crystal & case & functional & remark & result \\
\hline
amorphous Al3O3N & H on O's site, mean over sites & DFT-HSE06 & this method missed its lab check in oxides; a learned potential made the glass; only 3 of 6 sites gave a value; often inside a band & E$_{t}$ − E$_{V}$, vertical transition 0 → -1 4.72 eV; vertical charge transition level below the CBM, charge 0 to -1 -0.21 eV \\
amorphous Ge$_{18}$Si$_{30}$Te$_{36}$Se$_{16}$ (at.%) & - & r2SCAN+rVV10 & a learned potential made the glass & mean Z*_Ge 1.52 e; mean Z*_Se -1.61 e; mean Z*_Si 1.40 e; mean Z*_Te -1.20 e \\